Calculated properties

PBEsol gives MgPb2H [P4/nmm] a resistivity of a square wire of width 8 nm at 300 K of 29.6 μΩ-cm. PBEsol predicts that PtCuSn2 [P-3m1] has a resistivity of a square wire of width 8 nm at 300 K of 20.8 μΩ-cm. PBEsol gives Sc2InC [P63/mmc] a resistivity of a square wire of width 8 nm at 300 K of 33.0 μΩ-cm. PBEsol predicts that BaCaAs [I4/mmm] has a resistivity of a square wire of width 8 nm at 300 K of 80.0 μΩ-cm.